DFT results

bare Al(111), band of the Al-Cl stretch of Cl bonded to Al and Mo (2 modes per cell) at the reacting site after the step MoCl5 → MoCl4* + Cl*, 1.1 nm² cell
functional: rev-vdW-DF2
remark: such values missed their lab check in r2SCAN+rVV10; the product may have lower forms
mean harmonic wavenumber weighted by IR intensity: 316 1/cm

anatase (titanium dioxide), (Mg_{Ti} + Y_{Ti}) complex, charge -1, atom: O with 1 O at 1.49 Å, 1 Mg at 1.98 Å, 1 Ti at 2.02 Å and 1 Y at 2.25 Å, 2.0 Å from the defect
functional: r2SCAN
O Bader charge q (ground state): -0.77 e
O Bader charge variation ΔQ with respect to the perfect lattice: 0.39 e

HfO₂ (monoclinic, (010) orientation) between TiN(001) electrode layers, N atom (bonded to 4 Ti at 2.05 to 2.10 Å and 1 La at 2.52 Å; bonded to the added La; in the electrode's outer plane) at La on Ti's site (1.0 Å outside the electrode's outer plane) in a stack
functional: r2SCAN ΔSCF
remark: atoms' shifts narrowly missed their lab check; one small model of the interface; the stack has a lower, rebuilt form; includes a wider rearrangement of the stack
Fermi-level-referenced N 1s binding energy (calibrated with one measured line): 396.38 eV
N 1s core-electron binding energy (CEBE) minus its mean inside the electrode without the defect: -0.65 eV

amorphous indium gallium zinc oxide with an atomic ratio of In:Ga:Zn = 2:1:3, H atom (of a hydroxyl; nearest O at 0.986 and 1.79 Å; its O has Ga at 1.94 Å (which has 4 O), Zn at 2.03 Å (4 O), Zn at 2.28 Å (5 O)) at interstitial H (charge -1; as a hydroxyl; nearest metals Zn at 2.4 Å, Ga at 2.4 Å, Zn at 2.4 Å, Zn at 2.7 Å and Ga at 3.1 Å)
functional: LAK on r2SCAN geometries
remark: such values missed their lab check, which had only other elements; a learned potential made the glass; it may ionize in a larger cell; metals trap two of the electrons, and in HSE06 such forms are almost never as stable as charge +1
²H C_Q: 0.226 MHz
electric-field-gradient (EFG) asymmetry η: 0.04

2H-MoS2 (P63/mmc) with Nb on 3.12% of the Mo sites (5.8×10²⁰ cm⁻³), bulk layered crystal, periodic array of neutral dopants, at the undoped r2SCAN+rVV10 lattice, no spin-orbit coupling
functional: TASK on r2SCAN+rVV10 geometries
remark: not checked against measurements
depth of the Fermi level below the VBM (pristine host, same hole density, compensating jellium): 0.334 eV

amorphous In-Zn-O with In:Zn = 1:2, O atom (bonded to 1 In and 3 Zn; 2.87 Å from the defect) at an O vacancy holding one H (charge +1; as H on metal; the missing O was bonded to 3 In and 2 Zn; nearest metals Zn at 1.9 Å, In at 2.1 Å, In at 2.5 Å, In at 2.7 Å and Zn at 2.7 Å)
functional: HSE06 on r2SCAN geometries
remark: such values missed their lab check; a learned potential made the glass
nuclear quadrupole coupling constant C_Q of ¹⁷O: 2.05 MHz

clean Ir(111) single-crystal surface, ordered monolayer of the phosphonic acid C2H7O3P (R-PO(OH)2 → RPO3H* + ½ H2, R = ethyl), grafting density 5.24 molecules/nm², 1 per simulation cell
functional: rev-vdW-DF2
remark: not checked against measurements
work function of the surface without the monolayer: 5.79 eV

bare NiSi(010), in the setting Pnma, whose b is the shortest axis, surface Ni atom (bonded to 5 Si, and to F of the adsorbate; 0.3 Å above the adsorbate-free surface's top heavy atom) beside intact adsorbed TaF5, coverage 0.89 per nm²
functional: RPBE ΔSCF on r2SCAN+rVV10 geometries
remark: its lab check passed, but had no case like this; the thin slab distorts; the surface is metastable, as it has a lower form; partly dissociated, with a bond stretched by over 18%; at best metastable, as a reacted form is lower
Ni 2p3/2 core-level shift with respect to the substrate line: -0.99 eV